[PBEsol] Li4Ta3NbO12 (R3): hole conductivity effective mass (directional harmonic mean) = 3.823 m0, ΔH_mix relative to LiNbO3 (R3c) and LiTaO3 (R3c) = 1.197 meV/atom
[PBE] MgCd2Zn3O6 (C2): hole conductivity effective mass (directional harmonic mean) = 0.412 m0, arithmetic mean of the Voigt and Reuss shear moduli = 31.72 GPa, Hill-averaged Young's modulus = 86.96 GPa, ω_max(Γ) of the simulation cell = 502.5 1/cm, ΔH_mix relative to CdZnO2 (P-4m2) and MgZnO2 (P-4m2) = 5.423 meV/atom, ν (Hill average) = 0.371
[rev-vdW-DF2] r-BN, 2D sheet, 4L: hole conductivity effective mass (directional harmonic mean) = 1.061 m0
[LDA+U] Sn6MgZnO8 (P1): hole conductivity effective mass (directional harmonic mean) = 1.014 m0, ΔH_mix relative to Sn3ZnO4 (P-1) and Sn3MgO4 (P-1) = -0.539 meV/atom
[r2SCAN+rVV10] ordered SnS0.5Se1.5 (Pm) (remark: doubtful): hole conductivity effective mass (directional harmonic mean) = 0.626 m0
[PBE+D3(BJ)] delta-GaSe (P6_3mc), 2D sheet, 2L: hole conductivity effective mass (directional harmonic mean) = 2.064 m0
[PBEsol+U] Sr2TiZrO6 (P4/mcc) (remark: doubtful): hole conductivity effective mass (directional harmonic mean) = 2.057 m0
[PBE] Cd9Zn2HgS12 (Cm): hole conductivity effective mass (directional harmonic mean) = 0.336 m0
[RPBE+D3] ordered Cd0.25Zn0.75O (Amm2): hole conductivity effective mass (directional harmonic mean) = 0.300 m0
[PBEsol] Zn4SnGeSi2O12 (R3) (remark: doubtful): hole conductivity effective mass (directional harmonic mean) = 2.931 m0
[r2SCAN] K2Na3Cl5 (I4/mmm): hole conductivity effective mass (directional harmonic mean) = 2.356 m0, arithmetic mean of the Voigt and Reuss shear moduli = 12.77 GPa, Hill-averaged Young's modulus = 32.15 GPa, elastic stiffness coefficient c11 = 37.20 GPa, elastic stiffness coefficient c12 = 20.22 GPa
[PBEsol+D3(BJ)] CdMgZn2Se4 (P-42m): hole conductivity effective mass (directional harmonic mean) = 0.256 m0
[r2SCAN] Al6PSb5 (Pm): hole conductivity effective mass (directional harmonic mean) = 0.216 m0
[r2SCAN] Pb6SeTe5 (P-3m1) (remark: doubtful): hole conductivity effective mass (directional harmonic mean) = 0.136 m0
[PBEsol+D3(BJ)] 4H-CdI2, 2D sheet, 3L: hole conductivity effective mass (directional harmonic mean) = 0.612 m0
[PBEsol] Hf2ZrSi3O12 (P1): hole conductivity effective mass (directional harmonic mean) = 2.457 m0, ΔH_mix relative to HfSiO4 (P2) and ZrSiO4 (P2) = -0.592 meV/atom
[r2SCAN+D3(BJ)] ZrNBr (Pmmn), 2D sheet, thickness 1 layer: hole conductivity effective mass (directional harmonic mean) = 0.531 m0
[PBE] Al8AsP3Sb4 (I-4m2): hole conductivity effective mass (directional harmonic mean) = 0.219 m0, ΔH_mix relative to Al2AsSb (P-4m2) and Al2PSb (P-4m2) = 1.429 meV/atom
[PBE] ZrHfTi2O8 (C222) (remark: doubtful): hole conductivity effective mass (directional harmonic mean) = 2.733 m0
[TPSS] Y2ScInAl8N12 (Cm): hole conductivity effective mass (directional harmonic mean) = 1.497 m0
[PBEsol] PbHfSi3O9 (P-6c2): hole conductivity effective mass (directional harmonic mean) = 1.117 m0
[PBE] ordered In0.2Ga0.8P (Imm2): hole conductivity effective mass (directional harmonic mean) = 0.195 m0, arithmetic mean of the Voigt and Reuss shear moduli = 46.04 GPa, Hill-averaged Young's modulus = 113.8 GPa
[PBE+D3(BJ)] CdCl2 (P-4m2): hole conductivity effective mass (directional harmonic mean) = 1.099 m0
[r2SCAN] PbZnO2 (P4mm) (remark: doubtful): hole conductivity effective mass (directional harmonic mean) = 0.840 m0
[PBEsol] ScAlO3 (R3c): hole conductivity effective mass (directional harmonic mean) = 1.085 m0, arithmetic mean of the Voigt and Reuss shear moduli = 103.3 GPa, Hill-averaged Young's modulus = 262.3 GPa, ω_max(Γ) of the simulation cell = 697.2 1/cm, ΔH_mix relative to Sc2O3 (R-3c) and Al2O3 (R-3c) = 29.21 meV/atom, ν (Hill average) = 0.270; vs measured: ScAlO3 (perovskite, Pnma): shear modulus 140 GPa (isotropic aggregate)
[LDA] TiWO5 (Pmn21): hole conductivity effective mass (directional harmonic mean) = 2.312 m0
[PBE] Zn2SeTe (Pmn21): hole conductivity effective mass (directional harmonic mean) = 0.216 m0
[LDA] YSc2In3AlGaN8 (Cm) (remark: doubtful): hole conductivity effective mass (directional harmonic mean) = 0.613 m0
[PBEsol] Sr2ZrSnO6 (C2/m) (remark: doubtful): hole conductivity effective mass (directional harmonic mean) = 2.116 m0
[rSCAN] SnGe2SeTe2 (P3m1): hole conductivity effective mass (directional harmonic mean) = 0.051 m0
[GLLB-SC] SnGeBi4Te8 (C2/m), 2D sheet, thickness 1 layer: hole conductivity effective mass (directional harmonic mean) = 0.642 m0
[LDA] HfGeO4 (P2_1/m) (remark: doubtful): hole conductivity effective mass (directional harmonic mean) = 3.032 m0